Simulation summary

Calculations on brittle cleavage on a (-111) plane containing an interstitial hydrogen layer in HfO2 (hafnium dioxide) in P2_1/c (baddeleyite structure, axes a < b < c, β = 100°, 4.57 H per nm² or 2 per primitive cell of the plane, neutral cell, cut between atomic planes 0.67 Å apart, with O outermost on both sides, with H on the relaxed surface after cleaving) with r2SCAN yield a q_Bader(H), lower of 2 distinct values of -0.02 e, a higher of the 2 distinct H Bader charges of 0.03 e, a closest H–H separation of 0.752 angstrom, an outward offset Δz of H from the outermost host atom along the surface normal (lower of 2 unique values) of 1.23 angstrom and a Δz of H above the topmost host-lattice atom (upper of 2 unique values) of 1.34 angstrom. Calculations on an extra H atom in amorphous W36Si14N50 (in one cell, at the most stable site, with nearby atoms W 1.86, W 1.91, N 2.45 Å away) with r2SCAN (remark: a learned potential made the glass) yield a Bader charge on H of -0.37 e, an approximate partial molar volume of hydrogen (per atom) of -1.3 Å³, a change in supercell magnetic moment upon H insertion of -0.51 μB and a maximum host-atom displacement (N atom) of 0.88 angstrom.